Formula & Space group & System & Theory & Result \\
\hline
(100) ordered Si₁.₅Ge₀.₅C surface & Imm2, no. 44 & slab thickness = 9.6 Å & PBEsol & mean nearest-neighbor separation 1.947 Å; height difference between the highest and lowest nuclei in the film 9.426 Å; minimum interatomic distance 1.795 Å \\
ordered Sn₀.₅Ge₀.₅Bi₂Se₄ & Cm, no. 8 & nanosheet, thickness 1 layer & r2SCAN+D3(BJ) & mean nearest-neighbor separation 2.816 Å; height difference Δz between the highest and lowest atoms 10.88 Å; unit-cell parameter a 4.084 Å; lattice parameter b 7.073 Å \\
Au & Fm-3m & (111) surface, 16.8 Å film & PBE & mean nearest-neighbor separation 2.952 Å; height difference between the highest and lowest nuclei in the film 14.52 Å; minimum interatomic distance 2.952 Å \\
(0001) alpha-quartz silica surface & - & slab thickness = 9.1 Å & PBEsol & mean nearest-neighbor separation 1.593 Å; height difference between the highest and lowest nuclei in the film 8.160 Å; minimum interatomic distance 1.521 Å \\
(010) Ge₂NbTi surface & Cmmm, no. 65 & slab thickness = 9.4 Å & PBEsol & mean nearest-neighbor separation 2.605 Å; height difference between the highest and lowest nuclei in the film 7.021 Å; minimum interatomic distance 2.585 Å \\
Al3NPAs & P3m1 & (11-20) surface, 5.5 Å film & r²SCAN & mean nearest-neighbor separation 2.101 Å; height difference between the highest and lowest nuclei in the film 4.542 Å; minimum interatomic distance 1.808 Å \\
(100) AlGa₂P₃ surface & I4̄m2, no. 119 & slab thickness = 5.8 Å & PBEsol & mean nearest-neighbor separation 2.338 Å; height difference between the highest and lowest nuclei in the film 4.280 Å; minimum interatomic distance 2.320 Å \\
(100) NbO₄Ti surface & I4̄m2, no. 119 & slab thickness = 7.8 Å & PBEsol & mean nearest-neighbor separation 1.876 Å; height difference between the highest and lowest nuclei in the film 6.195 Å; minimum interatomic distance 1.776 Å \\
(100) HfO₆RuSr₂ surface & I4/m, no. 87 & slab thickness = 8.5 Å & PBE & mean nearest-neighbor separation 2.074 Å; height difference between the highest and lowest nuclei in the film 7.798 Å; minimum interatomic distance 1.824 Å \\
(001) Th2S3-type titanium(III) oxide surface & - & slab thickness = 12.3 Å & PBE & mean nearest-neighbor separation 2.003 Å; height difference between the highest and lowest nuclei in the film 11.44 Å; minimum interatomic distance 1.849 Å \\
RhGe (rhodium germanide) & Pnma, no. 62 & (001) face, slab thickness = 13.0 Å & PBE & mean nearest-neighbor separation 2.472 Å; height difference between the highest and lowest nuclei in the film 11.69 Å; minimum interatomic distance 2.450 Å \\
CdHfO₃ (cadmium hafnate) & C2/m, no. 12 & (001) face, slab thickness = 7.1 Å & PBE & mean nearest-neighbor separation 2.048 Å; height difference between the highest and lowest nuclei in the film 4.764 Å; minimum interatomic distance 1.901 Å \\
Ta₂Si (ditantalum silicide) & - & thin film exposing the (101) face, approx. thickness 10 Å, Zr instead of the outermost Si & PBEsol & mean nearest-neighbor separation 2.591 Å; height difference Δz between the highest and lowest atoms 9.126 Å; distance from a substituted site to the nearest host atom in the film 2.692 Å \\
(100) ordered Hf₀.₅Ti₀.₅O₂ surface & C2, no. 5 & slab thickness = 4.8 Å & PBEsol & mean nearest-neighbor separation 1.862 Å; height difference between the highest and lowest nuclei in the film 4.072 Å; minimum interatomic distance 1.781 Å \\
(111) L12 Au₃Cu surface & - & slab thickness = 4.6 Å & PBEsol & mean nearest-neighbor separation 2.694 Å; height difference between the highest and lowest nuclei in the film 2.432 Å; minimum interatomic distance 2.694 Å \\
(100) NiSi₂Ta surface & Pmn2₁, no. 31 & slab thickness = 4.1 Å & PBE & mean nearest-neighbor separation 2.357 Å; height difference between the highest and lowest nuclei in the film 2.341 Å; minimum interatomic distance 2.278 Å \\
(110) CsCl-type ruthenium monosilicide surface & - & slab thickness = 10.3 Å & PBEsol & mean nearest-neighbor separation 2.474 Å; height difference between the highest and lowest nuclei in the film 8.301 Å; minimum interatomic distance 2.428 Å \\
(112̄0) CGeSi₂ surface & R3m, no. 160 & slab thickness = 6.9 Å & PBE & mean nearest-neighbor separation 2.008 Å; height difference between the highest and lowest nuclei in the film 6.794 Å; minimum interatomic distance 1.840 Å \\
HfZrN2 & P-6m2 & (11-20) surface, 6.3 Å film & PBEsol & mean nearest-neighbor separation 2.126 Å; height difference between the highest and lowest nuclei in the film 4.697 Å; minimum interatomic distance 2.061 Å \\
ZnGeN₂ (zinc germanium nitride) & R3̄m, no. 166 & (101̄0) face, slab thickness = 4.3 Å & r²SCAN & mean nearest-neighbor separation 1.929 Å; height difference between the highest and lowest nuclei in the film 4.911 Å; minimum interatomic distance 1.870 Å \\
(112̄0) ordered In₀.₂Ga₀.₈Sb surface & R3m, no. 160 & slab thickness = 6.6 Å & PBEsol & mean nearest-neighbor separation 2.665 Å; height difference between the highest and lowest nuclei in the film 5.234 Å; minimum interatomic distance 2.631 Å \\
ordered ZrSnS₂Te₀.₅Se₁.₅ & - & nanosheet & PBEsol & mean nearest-neighbor separation 2.614 Å; height difference Δz between the highest and lowest atoms 3.515 Å; unit-cell parameter a 7.319 Å; lattice parameter b 13.34 Å; average distance d_avg from Se to the 3 nearest atoms 2.701 Å; average distance d_avg from Te to the 3 nearest atoms 2.917 Å \\
(110) chalcopyrite As₂BeSn surface & - & slab thickness = 11.9 Å & r²SCAN & mean nearest-neighbor separation 2.337 Å; height difference between the highest and lowest nuclei in the film 10.49 Å; minimum interatomic distance 2.213 Å \\
α-Ga2O3 & R-3c & (10-11) surface, 4.1 Å film & PBEsol & mean nearest-neighbor separation 1.806 Å; height difference between the highest and lowest nuclei in the film 4.010 Å; minimum interatomic distance 1.758 Å \\
(112̄0) ordered PbSe₀.₅Te₀.₅ surface & R3̄m, no. 166 & slab thickness = 4.5 Å & PBE & mean nearest-neighbor separation 2.909 Å; height difference between the highest and lowest nuclei in the film 2.417 Å; minimum interatomic distance 2.857 Å \\
(010) ordered Hf₀.₅Zr₀.₅O₂ surface & Cmmm, no. 65 & slab thickness = 3.5 Å & PBE & mean nearest-neighbor separation 2.058 Å; height difference between the highest and lowest nuclei in the film 2.553 Å; minimum interatomic distance 2.051 Å \\
Ga₂Sb₄Se₆Te₃ & Cm, no. 8 & nanosheet, 2-layer-thick film & PBE+D3(BJ) & mean nearest-neighbor separation 2.707 Å; height difference Δz between the highest and lowest atoms 17.10 Å; average interlayer spacing 9.665 Å \\
(101̄0) WZ aluminum arsenide surface & - & slab thickness = 13.9 Å & PBEsol & mean nearest-neighbor separation 2.432 Å; height difference between the highest and lowest nuclei in the film 12.09 Å; minimum interatomic distance 2.361 Å \\
Si5C & Imm2 & (100) surface, 7.1 Å film & PBEsol & mean nearest-neighbor separation 2.005 Å; height difference between the highest and lowest nuclei in the film 5.881 Å; minimum interatomic distance 1.801 Å \\
MoSeTe & P3̄m1, no. 164 & nanosheet, 2-layer-thick film & PBE+D3(BJ) & mean nearest-neighbor separation 2.595 Å; height difference Δz between the highest and lowest atoms 9.980 Å; average interlayer spacing 6.407 Å \\
HfCoNiSi2 & P4/nmm & (100) surface, 5.5 Å film & r²SCAN & mean nearest-neighbor separation 2.305 Å; height difference between the highest and lowest nuclei in the film 4.104 Å; minimum interatomic distance 2.149 Å \\
(010) BiMg₂ surface & Amm2, no. 38 & slab thickness = 7.1 Å & PBEsol & mean nearest-neighbor separation 3.050 Å; height difference between the highest and lowest nuclei in the film 5.063 Å; minimum interatomic distance 2.963 Å \\